Simulation summary

DFT-HSE06 run on rhombohedral Ba6Sr8Ni [No. 148] (remark: doubtful: it includes the strain energy of another functional's geometry) finished: formation energy = 0.00 eV per atom
DFT-r2SCAN run on LuZnSn2, (100)-oriented slab, about 8 Å thick, with Y for the outermost Lu finished: computed band gap = 0.00 eV
PET-OMAD-S (machine-learned potential) run on Nb2CSi [P63/mmc] finished: bulk modulus = 198 GPa
DFT-r2SCAN run on half-Heusler TiPtGe [No. 216], Ti-site Rh (Rh(Ti)), 1 in 8 finished: net spin moment of the cell = 1 μB, largest spin moment on one atom = 0.627 μB